Computed values

## Al substituting for Sc at the Σ5 (310)[001] symmetric tilt grain boundary in L12 Al3Sc, substituting for Sc 2.2 Å from the boundary plane, one antisite atom per 1.06 nm²
r²SCAN results
remark: not checked against measurements
segregation energy from a substitutional site in bulk Al3Sc (negative if bound): -0.56 eV